Calculations on an In atom (bonded to 5 O; 2.85 Å from the defect) at interstitial H (charge -1; as a hydroxyl; nearest metals Zn at 2.4 Å, Zn at 2.6 Å, In at 2.8 Å, In at 2.8 Å and In at 2.9 Å) in amorphous InGaZnO4 with LAK on r²SCAN geometries (remark: such values missed their lab check, which had only other elements; a learned potential made the glass; it may ionize in a larger cell; metals trap two of the electrons, and in HSE06 such forms are almost never as stable as charge +1) yield a quadrupole coupling constant C_Q of ¹¹⁵In of -276 MHz.